DFT results

r2SCAN meta-GGA gives Be-doped polar orthorhombic ZrO2 (Pca2₁) with Be on 6.25% of cation sites and charge-compensating vacancies on 3.12% of O sites (fully relaxed (zero stress), one Zr30Be2O62 SQS realization, single ferroelectric domain, Voigt axes 1 ∥ long lattice vector and 3 ∥ P counted from fluorite) (remark: not checked against measurements) an elastic stiffness coefficient c44 (Voigt notation) of 71 GPa, an elastic stiffness coefficient c55 (Voigt notation) of 68 GPa and an elastic stiffness coefficient c66 (Voigt notation) of 99 GPa.